DFT results

r2SCAN predicts that table salt [Fm3̄m] (under uniaxial tension along [110], all other stress components relaxed) (remark: past the first instability in r2SCAN) has an ε_trans (⊥ load, ⊥ [001]) at ε_axial = +28.7% of -3.9 %, an ε_trans (⊥ load, ⊥ [001]) at ε_axial = +30% of -3.8 %, an ε_trans (⊥ load, ⊥ [001]) at ε_axial = +32.5% of -3.4 %, an ε_trans (⊥ load, ⊥ [001]) at ε_axial = +35% of -3.1 % and an ε_trans (⊥ load, ⊥ [001]) at ε_axial = +37.5% of -2.6 %.
r2SCAN gives an ordered alloy with Ir on 1 of 16 Ru sites in ruthenium metal [P6₃/mmc] (P6̄m2 Ru₁₅Ir cell, zero net charge, [0001] tensile loading, transverse and shear stresses relaxed) a [21̄1̄0] lateral strain at a longitudinal tensile strain of 1% of -0.2 %, a [21̄1̄0] lateral strain at a longitudinal tensile strain of 2.5% of -0.5 %, a [21̄1̄0] lateral strain at a longitudinal tensile strain of 5% of -1.0 %, a [21̄1̄0] lateral strain at a longitudinal tensile strain of 7.5% of -1.3 %, a [21̄1̄0] lateral strain at a longitudinal tensile strain of 8.8% of -1.5 % and a [21̄1̄0] lateral strain at a longitudinal tensile strain of 10% of -1.7 %.
r2SCAN gives carborundum [P6₃mc] (hexagonal wurtzite, tensile loading parallel to [21̄1̄0], cell otherwise free to deform) a [0001] lateral strain at a longitudinal tensile strain of 30% of -2.4 %, a [0001] lateral strain at a longitudinal tensile strain of 32.5% of -2.7 % and a [0001] lateral strain at a longitudinal tensile strain of 35% of -3.0 %.
r2SCAN predicts that ruthenium monosilicide [Pm3̄m] (under uniaxial tension along [221], all other stress components relaxed) (remark: past the first instability in r2SCAN) has a [11̄0] lateral strain at a longitudinal tensile strain of 7.5% of -2.7 %, a [11̄0] lateral strain at a longitudinal tensile strain of 10% of -3.3 %, a [11̄0] lateral strain at a longitudinal tensile strain of 12.5% of -3.9 %, a [11̄0] lateral strain at a longitudinal tensile strain of 15% of -4.3 %, a [11̄0] lateral strain at a longitudinal tensile strain of 17.5% of -4.9 % and a [11̄0] lateral strain at a longitudinal tensile strain of 20% of -5.4 %.